First-principles data

gaseous WCl3(NH2)3 by PBE0-D3(BJ) -> W-Cl distance (centre to ligand) 2.350 Å, W-N distance (centre to ligand) 1.935 Å, intrinsic atomic orbital charge on the central W 1.57 e, Bader charge on the central W 2.75 e
Ge–O bond cleavage in Ge(OH)3-OGeH3 (a cluster model of GeO2) by H2O2 in aqueous solution with the reagent's O–O bond left intact, 3 additional explicit water molecules, 1 M etchant, associative mechanism by PBE0-D3(BJ)/SMD//B3LYP-D4 (remark: this method missed its lab check) -> Gibbs energy of the reactant complex relative to the separated reactants (25 °C) 14.1 kJ/mol, Gibbs energy of the first intermediate relative to the separated reactants (adduct, 25 °C) 48.9 kJ/mol, Gibbs energy of the second transition state relative to the separated reactants (H transfer, 25 °C) 53.5 kJ/mol, Gibbs energy of the second intermediate relative to the separated reactants (adduct, 25 °C) 50.4 kJ/mol, Gibbs energy of the third intermediate relative to the separated reactants (adduct, 25 °C) 42.8 kJ/mol, Gibbs energy of the fourth transition state relative to the separated reactants (Ge-O breaks, 25 °C) 50.8 kJ/mol
Ru (0001), bare, reaction Ru(EtCp)2 → C14H17Ru* + H* (by C-H scission; Ru(EtCp)2 = bis(ethylcyclopentadienyl)ruthenium) at a full inhibitor layer of bis(dimethylamino)dimethylsilane (bound by SiMe2(NMe2)2 → SiC6H17N2* + ½ H2; 1.9 per nm²), less one molecule per cell,, 1.57 nm² surface unit cell, gas-phase pressure of 10 Pa by transition-state theory on rev-vdW-DF2//r²SCAN+rVV10 (remark: not checked against measurements; an unconfirmed saddle; with estimated vibrations) -> Arrhenius activation energy of the reaction from the adsorbed state (250 °C) 0.29 eV, log10 of the rate constant of the reaction from the adsorbed state in s⁻¹ (250 °C) 10.1, log10 of the reverse rate constant in s⁻¹ (250 °C) 9.7, log10 of the reaction probability per collision (250 °C) -0.2
*NH2 → *NH + *H over Ni(111) by harmonic transition-state theory on rev-vdW-DF2 (remark: this method missed its lab check on barriers) -> log10 of the forward rate constant in s⁻¹ (200 °C) 7.2, log10 of the forward rate constant in s⁻¹ (300 °C) 8.2, log10 of the forward rate constant in s⁻¹ (400 °C) 9.0, log10 of the backward rate constant in s⁻¹ (300 °C, per site at unit coverages) 4.2
CHCHCCHCH adsorbed on Ni-terminated δ-Ni2Si(100) (axes b < a < c) by r²SCAN+rVV10//rev-vdW-DF2 (remark: the same calculation in rev-vdW-DF2 missed its lab check) -> formation energy (against CH4(g) and H2(g)) 6.09 eV
4H-SiC, S incorporated on the C sublattice (SC), substitutional site 2b, coordination number 4 with Si ligands, mean bond length at the site 1.88 Å by DD-RSH-CAM (remark: this charge state isn't settled) -> distance from the S atom to its nearest neighbour, Si (charge 0) 2.16 Å, displacement of the S atom from the lattice site (charge 0) 0.07 Å
AlN(10-10), with one F on each top Al and one H on each top N, etch step *AlF + HCl(g) → *AlF-Cl + H (on 1 N) (HCl splitting its H-Cl bond), 0.93 nm² cell by r²SCAN+rVV10 -> change in the cell's outward dipole (with the products adsorbed, from the surface before the step) 0.03 e Å
an adlayer of acac on Mo(111), 1.55 nm² cell, acac: acetylacetonate by optB88-vdW//rev-vdW-DF2 (remark: not checked against measurements; lies above a mixture of thinner and denser layers in rev-vdW-DF2) -> mean formation energy per adsorbate (1.3 per nm², against CH4(g), H2O(g) and H2(g)) 2.15 eV